WC gives a (001) film of Ti2Co (about 10 Å thick ({100} on the underlying cubic axes)) an electronic DOS in a window of about ±0.2 eV centered on the Fermi energy of 1.383 states/eV per atom and a largest atomic spin magnetic moment of 0.000 μB.
DFT (PBEsol) gives a La_Ru^{0} center (next to 3 In and 6 La) in InRuLa [P31m] (27-atom cell, from the pure elements) a ΔEf of 0.99 eV.
MACE-MPA-0 (machine-learned potential) gives the (11-20) surface of rhombohedral BaBiO3 [R-3] (6.2 Å film) a γ_surf of 0.54 J/m^2.
HSE06+D3(BJ) predicts that Mo3WReS9Te [Cm] has an electronic DOS in a window of about ±0.4 eV centered on the Fermi energy of 0.216 states/eV per atom, a spin polarization ratio near the Fermi energy of 17.45 %, a largest atomic spin magnetic moment of 0.558 μB and a ΔH_mix relative to Mo4ReS9Te (Cm) and W4ReS9Te (Cm) of -3.309 meV per atom.
MACE-MPA-0 (machine-learned potential) predicts that the (100) facet of ScYSb [P4/nmm] (6.4 Å film) has a γ_surf of 1.01 J/m^2.
r2SCAN meta-GGA predicts that a C_Al^{0} center (next to 6 Al and 6 Hf) in Al2NbHf3C2 [P3m1] (32-atom cell) has an electronic DOS in a window of about ±0.4 eV centered on the Fermi energy of 0.337 states/eV per atom.
LDA (VWN) predicts that the (110) facet of Al2Co3W [P4/mmm] (7.7 Å film) has an electronic DOS in a window of about ±0.2 eV centered on the Fermi energy of 0.858 states/eV per atom.
r2SCAN meta-GGA gives GaPdCaSr [Amm2] an enthalpy of formation of -0.59 eV/atom.